DFT results

* single Al adatom at an A-type step on Al(111) with 50% In in the edge row, at every other site: r2SCAN+rVV10 (remark: this method missed its lab check on metal adatoms; the adatom is metastable, as it's lower once it enters or rearranges the surface; the added element's arrangement is assumed) adatom adsorption energy at the lower step edge, referenced to the isolated atom (negative if bound) -3.441 eV
* C_Si near the nitrided SiO<sub>2</sub>/4H-SiC(11-20) interface, 4-fold C-coordinated site in 4H-SiC, 3.7 Å away from interface 1: HSE06 hybrid DFT (remark: one site in one model) M<sub>tot</sub> (spin) for charge state +1 1 Bohr magnetons, distance from the C atom to its nearest bonded neighbour, C, charge state +1 1.513 angstrom, partial charge of the carbon atom from intrinsic atomic orbitals, charge state +1 0.18 e, Hirshfeld spin population of the most spin-polarized atom, C, charge state +1 0.57 Bohr magnetons